## MgLi2SnS4 (space group I-42m)
PET-OMAD-S (machine-learned potential) results
elastic modulus C44: 20.47 GPa
ν (Hill average): 0.319
longitudinal wave velocity of the polycrystalline aggregate: 4.750 km s⁻¹
transverse elastic wave velocity in the polycrystal: 2.450 km s⁻¹
Debye temperature from elastic wave velocities: 292.7 K

## U3Si (space group I4/mcm, tetragonal), (100) biaxial strain, ε = +1.2%
r²SCAN results
unit-cell parameter c: 8.637 angstrom
theoretical density: 16.02 g/cm^3
avg. NN distance rNN: 2.870 angstrom
shortest bond length from Si to its first coordination sphere: 2.956 angstrom
maximum distance from Si to its first-shell neighbors: 3.035 angstrom
strain along the (100) plane normal: -0.683 %
expt.: unstrained U3Si (D0c type, I4/mcm): a = 6.029, c = 8.687 Å; unstrained U3Si (I4/mcm): density 15.3 g/cm³ (theoretical density)

## YRhH6 (space group R-3m)
GGA-PBEsol results
Hill shear modulus: 50.98 GPa
Young's modulus E in the Hill approximation: 127.2 GPa
elastic modulus C11: 172.8 GPa
elastic modulus C12: 47.06 GPa
elastic modulus C13: 48.25 GPa

## TaAg3SSe3 (space group R3m, rhombohedral)
DD-RSH-CAM results
calculated band gap: 3.21 eV

## ScB12 (space group Fm-3m), at 6 GPa
r²SCAN results
calculated band gap: 0.00 eV
expt.: ScB12 (phase not stated) at ambient pressure: band gap 0 eV (a metal, no gap)

## Ir2W3Ta (space group Cmmm, orthorhombic), at the lattice parameters of TaW3Cu2
optPBE-vdW results
calculated band gap: 0.00 eV

## SnSi4CGe4 (space group I-4m2, tetragonal)
TM results
mean density of states in a window of roughly ±0.2 eV centred on EF: 0.169 states/eV per atom

## AlBNP (space group C2/m, monoclinic), at the lattice parameters of GaBNP
rev-vdW-DF2 results
harmonic mean of the directional hole effective masses: 0.556 m_e